Simulation summary

LaCa₂N₂ (space group R-3m, no. 166); PET-OMAD-S (machine-learned potential); formation energy -0.95 eV/atom
GaGe3C3N (space group Pm); r2SCAN; volume 11.8 Å³/atom
AlAu₂Zr₃ (space group Fd-3m, no. 227), Zn incorporated on the Au sublattice (Zn_Au), substitution level 1/8; HSE06 (remark: doubtful: it includes the strain energy of another functional's geometry); substitution energy 0.45 eV
Rh₅AlTa₂ (space group P4/mmm, no. 123), large pair separation; MS2; density of states within about 0.4 eV of the Fermi level 0.357 states/eV per atom